With TASK, we obtain for V_O defect in the interface region of GeO2 on Ge(111) (0.6 Å deep in the a-GeO2 layer measured from interface 1, bonded to 2 Ge) (remark: one site in one model; shallow levels aren't counted) a q for all EF within the Ge band gap of 0.00 e.